Simulation summary

Within HSE06 on r2SCAN geometries, slip by 1/3[2-1-10] on (0001) in hexagonal SiC in P6₃mc (4H polytype, in the shuffle set) (remark: not checked against measurements) is found to have a unstable stacking fault energy (relaxed only along the normal) of 4357 mJ/m².